{"compound": "4H-SiC", "space_group": "P63mc, no. 186", "system": "interstitial B, 4H, q = +3, n_def = 1×10²⁰ cm⁻³, without phonon-carrier scattering, isotropic average", "method": "r²SCAN + T-matrix and Boltzmann transport", "remark": "this method missed its lab check on dopants that give free carriers; the defect's scattering is probably a little low", "reduction of the lattice thermal conductivity at 300 K [%]": 28, "added thermal resistivity at 300 K [m K/kW]": 0.92}